Simulation summary

Within DFT-r2SCAN, S on the P site (S_{P}) in cubic BP (q = +1) is found to have a distance from S to B (the 4 nearest B) of 1.99 Å and a stretching force constant between S and B (the 4 nearest B) of 4.3 eV/Å².